Computed values

Li2MnPt9 in P4/mmm was studied in r²SCAN, where its density equals 17.40 g/cm3, its signed distance to the hull of all other phases (positive above) equals 18 meV per atom, its cohesive energy per atom equals 5.26 eV/atom and its DOS(E$_{F}$) equals 0.65 per eV per atom. MgRhCd in P21/c was studied in r²SCAN, where its density equals 7.89 g/cm3, its signed distance to the hull of all other phases (positive above) equals 107 meV per atom, its cohesive energy per atom equals 2.99 eV/atom and its DOS(E$_{F}$) equals 0.46 per eV per atom.